Zr<sub>35</sub>Po in P-6m2 was studied in DFT (r2SCAN), where its bulk modulus equals 94 GPa.
Pt<sub>11</sub>Ge<sub>6</sub> in Imm2 was studied in DFT (r2SCAN), where its bulk modulus equals 186 GPa.
MnFe<sub>3</sub>As<sub>4</sub> in Pm was studied in DFT (r2SCAN), where its bulk modulus equals 75 GPa.
Within DFT (r2SCAN), AlScSe₃ in Pnma is found to have a bulk modulus of 33 GPa.
Within DFT (r2SCAN), Y<sub>8</sub>Ir<sub>3</sub>Pd<sub>21</sub> in Fm-3m is found to have a bulk modulus of 144 GPa.
Within r2SCAN+U, CuVO<sub>3</sub> in C2/c is found to have a bulk modulus of 34 GPa.
Sc<sub>3</sub>Hf<sub>2</sub>B<sub>4</sub>N<sub>3</sub> in P6<sub>3</sub>mc was studied in DFT (PBEsol), where its bulk modulus equals 233 GPa.
Within DFT (LDA), PrNiGe<sub>3</sub> in I4mm is found to have a bulk modulus of 111 GPa.